Relaxed structures from a DFT study of the etch step *NH2 + *NH → *N + NH3(g) (NH3 forming from NH2 and a neighbouring NH; once the site has reacted with 3 HF) on bare ZrN(100)

They can include metastable forms and reference structures, such as a clean host or a free molecule. Learned potentials proposed many of the starting structures, and made any amorphous part.

A slab (FHN52Zr52), relaxed in r2SCAN+rVV10 with the first 52 atoms held:
106
Lattice="11.6696 0 0 0 11.6696 0 0 0 22.5" pbc="T T F"
N 0 0 6
Zr 2.244 0.449 6
N 4.488 0.898 6
Zr 6.732 1.347 6
N 8.977 1.795 6
Zr 11.221 2.244 6
N 1.795 2.693 6
Zr 4.04 3.142 6
N 6.284 3.591 6
Zr 8.528 4.04 6
N 10.772 4.488 6
Zr 1.347 4.937 6
N 3.591 5.386 6
Zr 5.835 5.835 6
N 8.079 6.284 6
Zr 10.323 6.732 6
N 0.898 7.181 6
Zr 3.142 7.63 6
N 5.386 8.079 6
Zr 7.63 8.528 6
N 9.874 8.977 6
Zr 0.449 9.425 6
N 2.693 9.874 6
Zr 4.937 10.323 6
N 7.181 10.772 6
Zr 9.425 11.221 6
Zr 0 0 8.289
N 2.244 0.449 8.289
Zr 4.488 0.898 8.289
N 6.732 1.347 8.289
Zr 8.977 1.795 8.289
N 11.221 2.244 8.289
Zr 1.795 2.693 8.289
N 4.04 3.142 8.289
Zr 6.284 3.591 8.289
N 8.528 4.04 8.289
Zr 10.772 4.488 8.289
N 1.347 4.937 8.289
Zr 3.591 5.386 8.289
N 5.835 5.835 8.289
Zr 8.079 6.284 8.289
N 10.323 6.732 8.289
Zr 0.898 7.181 8.289
N 3.142 7.63 8.289
Zr 5.386 8.079 8.289
N 7.63 8.528 8.289
Zr 9.874 8.977 8.289
N 0.449 9.425 8.289
Zr 2.693 9.874 8.289
N 4.937 10.323 8.289
Zr 7.181 10.772 8.289
N 9.425 11.221 8.289
Zr 2.242 0.442 10.583
N 4.49 0.903 10.595
Zr 6.733 1.349 10.57
N 8.973 1.798 10.596
Zr 11.222 2.234 10.589
N 1.794 2.703 10.6
Zr 4.039 3.142 10.572
N 6.283 3.592 10.6
Zr 8.525 4.042 10.572
N 10.773 4.488 10.604
Zr 1.345 4.956 10.567
N 3.591 5.387 10.605
Zr 5.835 5.836 10.571
N 8.088 6.283 10.605
Zr 10.341 6.741 10.571
Zr 3.118 7.626 10.571
N 5.378 8.079 10.602
Zr 7.641 8.529 10.587
N 9.881 8.977 10.598
Zr 0.451 9.413 10.588
N 2.689 9.866 10.598
Zr 4.926 10.325 10.587
N 7.177 10.774 10.592
Zr 9.432 11.221 10.582
N 0.004 11.659 10.595
N 0.894 7.181 10.67
Zr 11.653 0.1 12.767
Zr 4.487 0.912 12.769
Zr 8.965 1.794 12.77
Zr 1.803 2.701 12.768
Zr 6.287 3.591 12.771
Zr 10.751 4.459 12.772
Zr 3.621 5.379 12.769
Zr 8.067 6.274 12.769
Zr 5.411 8.076 12.77
Zr 9.772 8.973 12.765
Zr 2.787 9.904 12.765
Zr 7.163 10.779 12.77
N 2.245 0.452 12.926
N 6.73 1.354 12.913
N 11.213 2.257 12.945
N 4.048 3.143 12.917
N 8.52 4.04 12.916
N 1.352 4.934 12.904
N 5.834 5.828 12.919
N 10.317 6.729 12.863
N 3.148 7.63 12.862
N 7.625 8.523 12.945
N 4.943 10.327 12.939
N 9.422 11.224 12.921
Zr 0.917 7.061 12.994
N 0.439 9.469 13.007
H 0.479 9.256 14.014
F 0.848 7.424 14.96

A slab (F2H2N52Zr52), relaxed in r2SCAN+rVV10 with the first 52 atoms held:
108
Lattice="11.6696 0 0 0 11.6696 0 0 0 22.5" pbc="T T F"
N 0 0 6
Zr 2.244 0.449 6
N 4.488 0.898 6
Zr 6.732 1.347 6
N 8.977 1.795 6
Zr 11.221 2.244 6
N 1.795 2.693 6
Zr 4.04 3.142 6
N 6.284 3.591 6
Zr 8.528 4.04 6
N 10.772 4.488 6
Zr 1.347 4.937 6
N 3.591 5.386 6
Zr 5.835 5.835 6
N 8.079 6.284 6
Zr 10.323 6.732 6
N 0.898 7.181 6
Zr 3.142 7.63 6
N 5.386 8.079 6
Zr 7.63 8.528 6
N 9.874 8.977 6
Zr 0.449 9.425 6
N 2.693 9.874 6
Zr 4.937 10.323 6
N 7.181 10.772 6
Zr 9.425 11.221 6
Zr 0 0 8.289
N 2.244 0.449 8.289
Zr 4.488 0.898 8.289
N 6.732 1.347 8.289
Zr 8.977 1.795 8.289
N 11.221 2.244 8.289
Zr 1.795 2.693 8.289
N 4.04 3.142 8.289
Zr 6.284 3.591 8.289
N 8.528 4.04 8.289
Zr 10.772 4.488 8.289
N 1.347 4.937 8.289
Zr 3.591 5.386 8.289
N 5.835 5.835 8.289
Zr 8.079 6.284 8.289
N 10.323 6.732 8.289
Zr 0.898 7.181 8.289
N 3.142 7.63 8.289
Zr 5.386 8.079 8.289
N 7.63 8.528 8.289
Zr 9.874 8.977 8.289
N 0.449 9.425 8.289
Zr 2.693 9.874 8.289
N 4.937 10.323 8.289
Zr 7.181 10.772 8.289
N 9.425 11.221 8.289
N 11.664 0.001 10.633
Zr 2.226 0.413 10.57
N 4.481 0.901 10.604
Zr 6.745 1.352 10.569
N 8.993 1.78 10.612
Zr 11.229 2.221 10.57
N 1.798 2.696 10.615
Zr 4.05 3.148 10.564
N 6.286 3.595 10.598
Zr 8.525 4.04 10.574
N 10.778 4.489 10.617
Zr 1.345 4.972 10.557
N 3.585 5.399 10.604
Zr 5.832 5.835 10.569
N 8.087 6.291 10.611
Zr 10.339 6.761 10.571
N 0.889 7.173 10.636
Zr 3.101 7.647 10.578
N 5.379 8.088 10.625
Zr 7.654 8.53 10.561
N 9.863 8.967 10.639
Zr 0.437 9.411 10.611
N 2.697 9.866 10.633
Zr 4.915 10.33 10.572
N 7.184 10.767 10.611
Zr 9.456 11.193 10.579
N 2.307 0.55 12.824
Zr 4.501 0.919 12.757
Zr 8.976 1.782 12.772
Zr 1.815 2.714 12.757
Zr 6.294 3.592 12.77
Zr 10.746 4.474 12.765
Zr 3.615 5.402 12.761
Zr 8.073 6.253 12.766
Zr 5.377 8.078 12.772
Zr 7.179 10.796 12.764
Zr 0.028 0.038 12.893
N 6.734 1.355 12.917
N 11.229 2.22 12.896
N 4.052 3.152 12.899
N 8.523 4.027 12.918
N 1.345 4.928 12.87
N 5.838 5.83 12.915
N 10.306 6.703 12.853
N 3.151 7.648 12.88
N 7.614 8.52 12.867
Zr 2.72 9.915 12.893
N 4.918 10.324 12.9
N 9.43 11.223 12.881
Zr 0.914 7.054 13.024
Zr 9.745 8.945 13.025
N 1.118 10.427 14.451
H 0.627 9.687 14.949
F 0.904 7.383 14.953
F 10.056 9.048 14.953
H 1.527 11.042 15.157

A slab (F3H3N52Zr52), relaxed in r2SCAN+rVV10 with the first 52 atoms held:
110
Lattice="11.6696 0 0 0 11.6696 0 0 0 22.5" pbc="T T F"
N 0 0 6
Zr 2.244 0.449 6
N 4.488 0.898 6
Zr 6.732 1.347 6
N 8.977 1.795 6
Zr 11.221 2.244 6
N 1.795 2.693 6
Zr 4.04 3.142 6
N 6.284 3.591 6
Zr 8.528 4.04 6
N 10.772 4.488 6
Zr 1.347 4.937 6
N 3.591 5.386 6
Zr 5.835 5.835 6
N 8.079 6.284 6
Zr 10.323 6.732 6
N 0.898 7.181 6
Zr 3.142 7.63 6
N 5.386 8.079 6
Zr 7.63 8.528 6
N 9.874 8.977 6
Zr 0.449 9.425 6
N 2.693 9.874 6
Zr 4.937 10.323 6
N 7.181 10.772 6
Zr 9.425 11.221 6
Zr 0 0 8.289
N 2.244 0.449 8.289
Zr 4.488 0.898 8.289
N 6.732 1.347 8.289
Zr 8.977 1.795 8.289
N 11.221 2.244 8.289
Zr 1.795 2.693 8.289
N 4.04 3.142 8.289
Zr 6.284 3.591 8.289
N 8.528 4.04 8.289
Zr 10.772 4.488 8.289
N 1.347 4.937 8.289
Zr 3.591 5.386 8.289
N 5.835 5.835 8.289
Zr 8.079 6.284 8.289
N 10.323 6.732 8.289
Zr 0.898 7.181 8.289
N 3.142 7.63 8.289
Zr 5.386 8.079 8.289
N 7.63 8.528 8.289
Zr 9.874 8.977 8.289
N 0.449 9.425 8.289
Zr 2.693 9.874 8.289
N 4.937 10.323 8.289
Zr 7.181 10.772 8.289
N 9.425 11.221 8.289
N 11.667 0.006 10.641
Zr 2.243 0.419 10.571
Zr 6.729 1.348 10.56
N 8.986 1.781 10.608
Zr 11.235 2.221 10.573
N 1.802 2.696 10.612
Zr 4.051 3.122 10.561
N 6.283 3.593 10.596
Zr 8.527 4.042 10.57
N 10.776 4.491 10.604
Zr 1.345 4.967 10.56
N 3.589 5.389 10.597
Zr 5.832 5.837 10.565
N 8.086 6.29 10.601
Zr 10.336 6.759 10.565
N 0.887 7.173 10.621
Zr 3.102 7.647 10.571
N 5.377 8.099 10.623
Zr 7.654 8.53 10.556
N 9.861 8.965 10.63
Zr 0.437 9.413 10.612
N 2.701 9.865 10.637
Zr 4.911 10.353 10.568
N 7.181 10.767 10.604
Zr 9.45 11.193 10.576
N 4.487 0.902 10.668
Zr 1.796 2.808 12.743
Zr 8.966 1.795 12.766
N 4.057 3.165 12.849
Zr 6.3 3.628 12.764
Zr 10.735 4.478 12.759
Zr 3.614 5.427 12.753
Zr 8.074 6.255 12.76
N 10.301 6.708 12.85
Zr 5.395 8.063 12.765
N 4.915 10.315 12.844
Zr 7.204 10.777 12.755
Zr 11.608 0.014 12.886
N 2.289 0.568 12.858
N 6.739 1.365 12.897
N 11.229 2.216 12.892
N 8.523 4.032 12.92
N 1.343 4.94 12.886
N 5.843 5.833 12.919
N 3.154 7.657 12.888
N 7.613 8.519 12.867
Zr 2.727 9.817 12.882
N 9.43 11.224 12.892
Zr 4.606 0.942 12.98
Zr 0.898 7.049 13.013
Zr 9.743 8.929 13.019
H 2.382 0.47 13.874
N 1.112 10.418 14.431
F 4.185 0.819 14.927
F 0.895 7.401 14.938
F 10.066 9.049 14.943
H 0.604 9.652 14.873
H 1.507 10.948 15.214

A slab (F3N51Zr52), relaxed in r2SCAN+rVV10 with the first 52 atoms held:
106
Lattice="11.6696 0 0 0 11.6696 0 0 0 22.5" pbc="T T F"
N 0 0 6
Zr 2.244 0.449 6
N 4.488 0.898 6
Zr 6.732 1.347 6
N 8.977 1.795 6
Zr 11.221 2.244 6
N 1.795 2.693 6
Zr 4.04 3.142 6
N 6.284 3.591 6
Zr 8.528 4.04 6
N 10.772 4.488 6
Zr 1.347 4.937 6
N 3.591 5.386 6
Zr 5.835 5.835 6
N 8.079 6.284 6
Zr 10.323 6.732 6
N 0.898 7.181 6
Zr 3.142 7.63 6
N 5.386 8.079 6
Zr 7.63 8.528 6
N 9.874 8.977 6
Zr 0.449 9.425 6
N 2.693 9.874 6
Zr 4.937 10.323 6
N 7.181 10.772 6
Zr 9.425 11.221 6
Zr 0 0 8.289
N 2.244 0.449 8.289
Zr 4.488 0.898 8.289
N 6.732 1.347 8.289
Zr 8.977 1.795 8.289
N 11.221 2.244 8.289
Zr 1.795 2.693 8.289
N 4.04 3.142 8.289
Zr 6.284 3.591 8.289
N 8.528 4.04 8.289
Zr 10.772 4.488 8.289
N 1.347 4.937 8.289
Zr 3.591 5.386 8.289
N 5.835 5.835 8.289
Zr 8.079 6.284 8.289
N 10.323 6.732 8.289
Zr 0.898 7.181 8.289
N 3.142 7.63 8.289
Zr 5.386 8.079 8.289
N 7.63 8.528 8.289
Zr 9.874 8.977 8.289
N 0.449 9.425 8.289
Zr 2.693 9.874 8.289
N 4.937 10.323 8.289
Zr 7.181 10.772 8.289
N 9.425 11.221 8.289
Zr 2.235 0.43 10.594
N 4.493 0.903 10.604
Zr 6.728 1.379 10.558
N 8.973 1.792 10.616
Zr 11.218 2.23 10.583
N 1.802 2.711 10.609
Zr 4.067 3.145 10.559
Zr 8.5 4.04 10.56
N 10.765 4.495 10.621
Zr 1.346 4.973 10.563
N 3.588 5.385 10.613
Zr 5.838 5.809 10.56
N 8.087 6.286 10.623
Zr 10.341 6.765 10.575
N 0.895 7.171 10.643
Zr 3.111 7.633 10.575
N 5.395 8.075 10.623
Zr 7.667 8.526 10.561
N 9.864 8.974 10.643
Zr 0.426 9.392 10.59
N 2.688 9.864 10.591
Zr 4.923 10.328 10.579
N 7.181 10.778 10.613
Zr 9.446 11.197 10.575
N 11.668 11.662 10.589
N 6.283 3.592 10.657
Zr 11.66 0.121 12.773
Zr 4.461 0.89 12.77
N 6.73 1.354 12.847
Zr 8.984 1.793 12.769
Zr 1.793 2.68 12.766
Zr 10.764 4.469 12.767
Zr 3.608 5.399 12.766
Zr 8.079 6.272 12.768
Zr 5.388 8.085 12.764
Zr 2.808 9.898 12.774
Zr 7.168 10.785 12.764
N 2.236 0.443 12.945
N 11.211 2.261 12.939
N 4.044 3.147 12.857
N 8.516 4.037 12.855
N 1.356 4.932 12.866
N 5.838 5.827 12.864
N 10.315 6.718 12.857
N 3.158 7.628 12.872
N 7.626 8.525 12.87
N 4.953 10.33 12.93
N 9.413 11.233 12.869
Zr 6.282 3.583 13.061
Zr 0.917 7.065 13.054
Zr 9.76 8.967 13.053
F 6.281 3.573 15.015
F 0.939 7.295 14.981
F 9.968 9.064 14.98

A slab (F3N51Zr52), relaxed in r2SCAN+rVV10 with the first 52 atoms held:
106
Lattice="11.6696 0 0 0 11.6696 0 0 0 22.5" pbc="T T F"
N 0 0 6
Zr 2.244 0.449 6
N 4.488 0.898 6
Zr 6.732 1.346 6
N 8.977 1.795 6
Zr 11.221 2.244 6
N 1.795 2.693 6
Zr 4.04 3.142 6
N 6.284 3.591 6
Zr 8.528 4.04 6
N 10.772 4.488 6
Zr 1.346 4.937 6
N 3.591 5.386 6
Zr 5.835 5.835 6
N 8.079 6.284 6
Zr 10.323 6.732 6
N 0.898 7.181 6
Zr 3.142 7.63 6
N 5.386 8.079 6
Zr 7.63 8.528 6
N 9.874 8.977 6
Zr 0.449 9.425 6
N 2.693 9.874 6
Zr 4.937 10.323 6
N 7.181 10.772 6
Zr 9.425 11.221 6
Zr 0 0 8.289
N 2.244 0.449 8.289
Zr 4.488 0.898 8.289
N 6.732 1.346 8.289
Zr 8.977 1.795 8.289
N 11.221 2.244 8.289
Zr 1.795 2.693 8.289
N 4.04 3.142 8.289
Zr 6.284 3.591 8.289
N 8.528 4.04 8.289
Zr 10.772 4.488 8.289
N 1.346 4.937 8.289
Zr 3.591 5.386 8.289
N 5.835 5.835 8.289
Zr 8.079 6.284 8.289
N 10.323 6.732 8.289
Zr 0.898 7.181 8.289
N 3.142 7.63 8.289
Zr 5.386 8.079 8.289
N 7.63 8.528 8.289
Zr 9.874 8.977 8.289
N 0.449 9.425 8.289
Zr 2.693 9.874 8.289
N 4.937 10.323 8.289
Zr 7.181 10.772 8.289
N 9.425 11.221 8.289
Zr 2.256 0.435 10.578
Zr 6.71 1.348 10.561
N 8.964 1.789 10.612
Zr 11.221 2.228 10.584
N 1.794 2.705 10.612
Zr 4.047 3.114 10.56
N 6.281 3.589 10.611
Zr 8.526 4.045 10.572
N 10.778 4.496 10.609
Zr 1.344 4.974 10.565
N 3.585 5.374 10.612
Zr 5.828 5.833 10.573
N 8.088 6.289 10.611
Zr 10.34 6.765 10.577
N 0.893 7.173 10.644
Zr 3.111 7.633 10.574
N 5.389 8.096 10.621
Zr 7.666 8.528 10.563
N 9.865 8.976 10.644
Zr 0.426 9.391 10.588
N 2.694 9.869 10.607
Zr 4.922 10.349 10.565
N 7.182 10.768 10.609
Zr 9.442 11.202 10.575
N 0.01 11.663 10.601
N 4.488 0.896 10.651
Zr 11.645 0.117 12.772
Zr 8.984 1.797 12.767
Zr 1.794 2.689 12.769
Zr 6.29 3.595 12.773
Zr 10.75 4.462 12.768
Zr 3.615 5.406 12.765
Zr 8.072 6.264 12.768
Zr 5.394 8.061 12.764
Zr 2.804 9.888 12.775
Zr 7.17 10.794 12.765
N 2.236 0.437 12.89
N 6.734 1.361 12.852
N 11.218 2.259 12.942
N 4.045 3.153 12.856
N 8.512 4.033 12.909
N 1.355 4.933 12.865
N 5.839 5.822 12.923
N 10.317 6.721 12.855
N 3.151 7.636 12.879
N 7.624 8.529 12.87
N 4.946 10.328 12.873
N 9.417 11.229 12.875
Zr 4.472 0.909 13.057
Zr 0.916 7.059 13.055
Zr 9.752 8.961 13.058
F 4.509 0.923 15.012
F 0.932 7.277 14.983
F 9.95 9.045 14.986

A slab (F3N51Zr52), relaxed in r2SCAN+rVV10 with the first 52 atoms held:
106
Lattice="11.6696 0 0 0 11.6696 0 0 0 22.5" pbc="T T F"
N 0 0 6
Zr 2.244 0.449 6
N 4.488 0.898 6
Zr 6.732 1.347 6
N 8.977 1.795 6
Zr 11.221 2.244 6
N 1.795 2.693 6
Zr 4.04 3.142 6
N 6.284 3.591 6
Zr 8.528 4.04 6
N 10.772 4.488 6
Zr 1.347 4.937 6
N 3.591 5.386 6
Zr 5.835 5.835 6
N 8.079 6.284 6
Zr 10.323 6.732 6
N 0.898 7.181 6
Zr 3.142 7.63 6
N 5.386 8.079 6
Zr 7.63 8.528 6
N 9.874 8.977 6
Zr 0.449 9.425 6
N 2.693 9.874 6
Zr 4.937 10.323 6
N 7.181 10.772 6
Zr 9.425 11.221 6
Zr 0 0 8.289
N 2.244 0.449 8.289
Zr 4.488 0.898 8.289
N 6.732 1.347 8.289
Zr 8.977 1.795 8.289
N 11.221 2.244 8.289
Zr 1.795 2.693 8.289
N 4.04 3.142 8.289
Zr 6.284 3.591 8.289
N 8.528 4.04 8.289
Zr 10.772 4.488 8.289
N 1.347 4.937 8.289
Zr 3.591 5.386 8.289
N 5.835 5.835 8.289
Zr 8.079 6.284 8.289
N 10.323 6.732 8.289
Zr 0.898 7.181 8.289
N 3.142 7.63 8.289
Zr 5.386 8.079 8.289
N 7.63 8.528 8.289
Zr 9.874 8.977 8.289
N 0.449 9.425 8.289
Zr 2.693 9.874 8.289
N 4.937 10.323 8.289
Zr 7.181 10.772 8.289
N 9.425 11.221 8.289
N 11.66 0.019 10.636
Zr 2.222 0.421 10.603
N 4.487 0.884 10.61
Zr 6.746 1.361 10.562
N 8.969 1.805 10.649
Zr 11.189 2.228 10.569
N 1.775 2.684 10.622
Zr 4.04 3.123 10.568
N 6.289 3.587 10.609
Zr 8.536 4.027 10.56
N 10.78 4.49 10.617
Zr 1.354 4.944 10.573
N 3.598 5.381 10.605
Zr 5.85 5.825 10.569
N 8.096 6.286 10.612
Zr 10.345 6.758 10.604
N 0.906 7.162 10.629
Zr 3.124 7.636 10.562
N 5.398 8.079 10.607
Zr 7.66 8.539 10.563
N 9.86 8.991 10.633
Zr 0.446 9.426 10.591
N 2.703 9.869 10.626
Zr 4.911 10.316 10.565
N 7.172 10.775 10.614
Zr 9.436 11.242 10.568
Zr 4.435 0.885 12.771
N 11.217 2.222 12.848
Zr 1.806 2.659 12.776
Zr 6.275 3.593 12.77
Zr 10.78 4.529 12.774
Zr 3.616 5.363 12.756
Zr 8.123 6.303 12.771
N 3.266 7.549 12.798
Zr 5.415 8.048 12.753
Zr 7.156 10.797 12.755
N 9.307 11.303 12.771
Zr 11.615 0.021 12.876
N 6.709 1.354 12.856
N 4.048 3.135 12.922
N 8.519 4.048 12.852
N 1.356 4.95 12.891
N 5.861 5.824 12.902
Zr 0.961 7.154 12.871
N 7.662 8.551 12.887
Zr 9.84 9.019 12.872
Zr 2.737 9.822 12.87
N 4.909 10.304 12.887
N 2.197 0.401 12.964
Zr 8.948 1.81 13.048
N 10.364 6.774 12.965
F 1.512 8.711 14.306
F 11.05 10.132 14.299
F 8.975 1.833 15.009

A slab (F3N51Zr52), relaxed in r2SCAN+rVV10 with the first 52 atoms held:
106
Lattice="11.6696 0 0 0 11.6696 0 0 0 22.5" pbc="T T F"
N 0 0 6
Zr 2.244 0.449 6
N 4.488 0.898 6
Zr 6.732 1.347 6
N 8.977 1.795 6
Zr 11.221 2.244 6
N 1.795 2.693 6
Zr 4.04 3.142 6
N 6.284 3.591 6
Zr 8.528 4.04 6
N 10.772 4.488 6
Zr 1.347 4.937 6
N 3.591 5.386 6
Zr 5.835 5.835 6
N 8.079 6.284 6
Zr 10.323 6.732 6
N 0.898 7.181 6
Zr 3.142 7.63 6
N 5.386 8.079 6
Zr 7.63 8.528 6
N 9.874 8.977 6
Zr 0.449 9.425 6
N 2.693 9.874 6
Zr 4.937 10.323 6
N 7.181 10.772 6
Zr 9.425 11.221 6
Zr 0 0 8.289
N 2.244 0.449 8.289
Zr 4.488 0.898 8.289
N 6.732 1.347 8.289
Zr 8.977 1.795 8.289
N 11.221 2.244 8.289
Zr 1.795 2.693 8.289
N 4.04 3.142 8.289
Zr 6.284 3.591 8.289
N 8.528 4.04 8.289
Zr 10.772 4.488 8.289
N 1.347 4.937 8.289
Zr 3.591 5.386 8.289
N 5.835 5.835 8.289
Zr 8.079 6.284 8.289
N 10.323 6.732 8.289
Zr 0.898 7.181 8.289
N 3.142 7.63 8.289
Zr 5.386 8.079 8.289
N 7.63 8.528 8.289
Zr 9.874 8.977 8.289
N 0.449 9.425 8.289
Zr 2.693 9.874 8.289
N 4.937 10.323 8.289
Zr 7.181 10.772 8.289
N 9.425 11.221 8.289
N 11.659 0.012 10.637
Zr 2.214 0.42 10.579
N 4.471 0.882 10.613
Zr 6.732 1.35 10.576
N 8.984 1.787 10.612
Zr 11.223 2.219 10.561
N 1.79 2.69 10.613
Zr 4.045 3.128 10.569
N 6.286 3.589 10.599
Zr 8.528 4.043 10.571
N 10.78 4.496 10.625
Zr 1.353 4.958 10.573
N 3.594 5.391 10.605
Zr 5.842 5.825 10.563
N 8.092 6.29 10.604
Zr 10.338 6.774 10.578
N 0.89 7.173 10.638
Zr 3.109 7.647 10.565
N 5.391 8.077 10.615
Zr 7.667 8.532 10.557
N 9.865 8.986 10.636
Zr 0.431 9.439 10.611
N 2.698 9.881 10.638
Zr 4.915 10.317 10.571
N 7.184 10.766 10.616
Zr 9.455 11.205 10.572
Zr 4.471 0.894 12.772
Zr 8.943 1.803 12.767
Zr 1.817 2.695 12.765
Zr 6.285 3.579 12.771
Zr 10.772 4.502 12.772
Zr 3.612 5.377 12.757
Zr 8.096 6.26 12.762
N 3.243 7.567 12.815
Zr 5.405 8.06 12.756
Zr 7.164 10.8 12.766
N 2.243 0.441 12.881
N 6.717 1.351 12.922
N 11.212 2.262 12.861
N 4.046 3.142 12.914
N 8.523 4.038 12.916
N 1.348 4.968 12.893
N 5.846 5.824 12.896
N 10.346 6.729 12.881
Zr 0.941 7.168 12.876
N 7.619 8.531 12.863
Zr 2.72 9.839 12.875
N 4.902 10.31 12.891
N 9.396 11.237 12.856
Zr 11.634 0.13 13.045
Zr 9.746 8.963 13.045
F 1.429 8.771 14.28
F 9.982 8.938 14.972
F 0.07 11.584 14.971

A slab (F3N51Zr52), relaxed in r2SCAN+rVV10 with the first 52 atoms held:
106
Lattice="11.6696 0 0 0 11.6696 0 0 0 22.5" pbc="T T F"
N 0 0 6
Zr 2.244 0.449 6
N 4.488 0.898 6
Zr 6.732 1.347 6
N 8.977 1.795 6
Zr 11.221 2.244 6
N 1.795 2.693 6
Zr 4.04 3.142 6
N 6.284 3.591 6
Zr 8.528 4.04 6
N 10.772 4.488 6
Zr 1.347 4.937 6
N 3.591 5.386 6
Zr 5.835 5.835 6
N 8.079 6.284 6
Zr 10.323 6.732 6
N 0.898 7.181 6
Zr 3.142 7.63 6
N 5.386 8.079 6
Zr 7.63 8.528 6
N 9.874 8.977 6
Zr 0.449 9.425 6
N 2.693 9.874 6
Zr 4.937 10.323 6
N 7.181 10.772 6
Zr 9.425 11.221 6
Zr 0 0 8.289
N 2.244 0.449 8.289
Zr 4.488 0.898 8.289
N 6.732 1.347 8.289
Zr 8.977 1.795 8.289
N 11.221 2.244 8.289
Zr 1.795 2.693 8.289
N 4.04 3.142 8.289
Zr 6.284 3.591 8.289
N 8.528 4.04 8.289
Zr 10.772 4.488 8.289
N 1.347 4.937 8.289
Zr 3.591 5.386 8.289
N 5.835 5.835 8.289
Zr 8.079 6.284 8.289
N 10.323 6.732 8.289
Zr 0.898 7.181 8.289
N 3.142 7.63 8.289
Zr 5.386 8.079 8.289
N 7.63 8.528 8.289
Zr 9.874 8.977 8.289
N 0.449 9.425 8.289
Zr 2.693 9.874 8.289
N 4.937 10.323 8.289
Zr 7.181 10.772 8.289
N 9.425 11.221 8.289
N 0.01 0.013 10.636
Zr 2.248 0.429 10.585
Zr 6.702 1.353 10.559
N 8.962 1.794 10.614
Zr 11.218 2.223 10.571
N 1.79 2.691 10.627
Zr 4.043 3.115 10.563
N 6.278 3.591 10.61
Zr 8.525 4.055 10.571
N 10.779 4.487 10.61
Zr 1.345 4.958 10.566
N 3.587 5.373 10.615
Zr 5.834 5.832 10.573
N 8.092 6.299 10.608
Zr 10.347 6.754 10.583
N 0.904 7.167 10.628
Zr 3.123 7.629 10.574
N 5.389 8.096 10.614
Zr 7.652 8.534 10.574
N 9.861 8.969 10.637
Zr 0.435 9.409 10.599
N 2.702 9.864 10.605
Zr 4.925 10.35 10.554
N 7.184 10.778 10.607
Zr 9.449 11.21 10.564
N 4.48 0.896 10.652
N 6.73 1.366 12.844
Zr 8.969 1.808 12.756
Zr 1.789 2.668 12.778
Zr 6.285 3.609 12.773
Zr 10.752 4.491 12.767
Zr 3.612 5.402 12.768
Zr 8.097 6.29 12.773
Zr 5.396 8.055 12.764
Zr 2.818 9.88 12.769
Zr 7.159 10.789 12.754
N 9.324 11.287 12.815
Zr 11.619 0.003 12.869
N 2.214 0.422 12.901
N 11.22 2.215 12.895
N 4.043 3.153 12.861
N 8.517 4.037 12.918
N 1.357 4.923 12.873
N 5.847 5.829 12.924
N 10.323 6.747 12.893
N 3.166 7.63 12.882
N 7.665 8.545 12.892
Zr 9.842 9.015 12.88
N 4.95 10.32 12.863
Zr 4.469 0.909 13.05
Zr 0.925 7.069 13.016
F 11.136 10.106 14.303
F 0.873 7.477 14.928
F 4.501 0.894 15.009
